Computed values

## AlLa2O3N (space group I4mm, no. 107)
r2SCAN results
E_form: -3.05 eV atom⁻¹

## Tl2Si2O7 (space group P4_12_12, no. 92)
r2SCAN results
E_form: -1.94 eV atom⁻¹

## MnNi15O16 (space group Immm, no. 71)
r²SCAN+U results
E_form: -1.28 eV atom⁻¹

## AlCoGeO5 (space group P-1, no. 2)
r2SCAN results
E_form: -2.10 eV atom⁻¹

## RuZn8Mg31O40 (space group P4/mmm, no. 123)
r2SCAN results
E_form: -2.62 eV atom⁻¹

## CrKP (space group P4/nmm, no. 129)
r²SCAN+rVV10 results
E_form: -0.46 eV atom⁻¹

## Y3Si2 (space group P6_3mc, no. 186)
r2SCAN results
E_form: -0.76 eV atom⁻¹

## Ge3I4Br2 (space group Fdd2, no. 43)
r²SCAN+rVV10 results
E_form: -0.36 eV atom⁻¹

## NiCo3Si8 (space group I4/mmm, no. 139)
r2SCAN results
E_form: -0.42 eV atom⁻¹

## Pm5Si3 (space group I4/mcm, no. 140)
r2SCAN results
E_form: -0.69 eV atom⁻¹

## V4HfLu3O12 (space group P2_1/m, no. 11)
r2SCAN results
E_form: -3.19 eV atom⁻¹

## BaPbO2 (space group C2/c)
r²SCAN+rVV10 results
E_form: -2.09 eV atom⁻¹